Formula  Space group  Case  Method  Remark  Result
HfSi$_8$Ti$_2$V  Pm  -  rVV10  -  near-Fermi-level density of states (DOS, window half-width ≈ 0.4 eV) 0.417 states/eV per atom
MoSe$_8$W$_3$  Pmm2  uniaxial strain ∥ [010]: +1.5%  HSE06@PBE  -  calculated lowest direct band-gap energy E$_{dir}$ 1.498 eV
PbSbO3  Fm-3m  -  SevenNet-l3i5 (machine-learned potential)  -  highest Γ-point phonon frequency of the simulation cell 564.3 cm⁻¹
Al$_9$MoTaTi  Fmm2  -  DFT (PBE)  -  V/N 15.6 Å³ per atom
AlCuPtRh  F-43m  external pressure of 6 GPa  r2SCAN meta-GGA  -  near-Fermi-level density of states (DOS, window half-width ≈ 0.2 eV) 0.574 states/eV per atom; mean magnitude of the group velocity on the Fermi surface 4.583 10⁵ m/s
B11 AgTi  P4/nmm  uniaxial strain ∥ [001]: +2.25%  DFT (PBEsol)  -  near-Fermi-level density of states (DOS, window half-width ≈ 0.2 eV) 0.571 states/eV per atom; mean magnitude of the group velocity on the Fermi surface 3.110 10⁵ m/s; strain energy per atom 2.205 meV atom⁻¹; tension-positive uniaxial stress 1.893 GPa
TaVH  Cm  -  optB88-vdW  -  V/N 11.4 Å³ per atom
Cl$_6$NbRb  -  freestanding sheet  DFT (PBEsol)  -  harmonic average of the effective mass of holes over crystal directions 1.209 m0
fct iron platinum  -  biaxially strained by +0.5% in the (001) plane  DFT (PBEsol)  -  minimum optical phonon frequency ω$_{min}$ at the Γ point (imaginary modes negative) 167.3 cm⁻¹
NbReS$_8$SnW  Pmm2  -  DFT (PBE)  doubtful: it includes the strain energy of another functional's geometry  formation energy per atom -0.49 eV per atom
AgSbHf2O6  R3  -  DFT (PBE)  doubtful  harmonic average of the effective mass of holes over crystal directions 2.140 m0
BaSrTi$_2$O$_6$ (BST50)  Amm2  -  PET-OMAD-S (machine-learned potential)  -  V/N 12.3 Å³ per atom